Computed values

r²SCAN predicts that NaSrZnSiC6 (space group #160) has a modulus of elasticity in shear of 58 GPa and a Young's modulus of 144 GPa.
r²SCAN predicts that HfPtSn (space group F-43m) has a density of 12.84 g/cm³, a formation energy ΔEcp relative to the most competing phases of -227 meV per atom and a cohesive energy Ec of 6.19 eV per atom.
r²SCAN+rVV10 gives LiCdGaS3 (space group Cc) an atomic volume of 21 Å³ per atom.
r²SCAN+U+rVV10 gives GeWO5 (space group #85) a density of 6.72 g/cm³ and a formation energy ΔEcp relative to the most competing phases of 55 meV per atom.
r²SCAN gives a (10-1)-oriented surface of scandium hafnium phosphide Sc2Hf3P6 (space group #12) a surface energy σ of 0.8 J/m2.
r²SCAN predicts that intermetallic Sr3In (space group #62) has an atomic volume of 45 Å³ per atom.
r²SCAN gives the (10-14) surface of BiIn(BO3)2 (space group R-3) an ionization energy of 6.6 eV.
HSE gives WSi2N4 (space group #160) a theoretical band gap of 2.8 eV.
HSE predicts that CuGaSiTe4 (space group #23) has a magnetic moment per atom of 0.0 μB per atom.
r²SCAN+U+rVV10 gives the potassium cobalt oxide KCoO2 (space group #166) a magnetic moment per atom of 0.0 μB per atom.
r²SCAN predicts that the titanium rhenium silicide Ti3Re4Si (space group #229) has a modulus of elasticity in shear of 92 GPa and a Young's modulus of 247 GPa.
r²SCAN predicts that the scandium rhenium silicide Sc2Re3Si (space group #194) has a density of 11.31 g/cm³, a formation energy ΔEcp relative to the most competing phases of 23 meV per atom, a cohesive energy Ec of 6.41 eV per atom and a total density of states (TDOS) at EF of 0.38 per eV per atom.
r²SCAN gives a (101)-oriented surface of zirconium titanium carbide Zr3TiC4 (space group #12) a surface energy σ of 1.7 J/m2.
r²SCAN+rVV10 predicts that Sr24RuSi8O7 (space group P-1) has a formation energy from the elements of -1.3 eV per atom.
r²SCAN predicts that Sc3MgCo4Si4 (space group Pm) has a magnetic moment per atom of 0.0 μB per atom.
r²SCAN+rVV10 predicts that Cs8As2Se7 (space group P-1) has a theoretical min. direct gap of 1.93 eV and a theoretical SOC-corrected band gap of 1.84 eV.